According to LDA, a 2D sheet of Hf₂SnSe₅Te [Cm] (2 layers thick) has a DOS near E_F (about ±0.2 eV) of 0.195 states/eV per atom.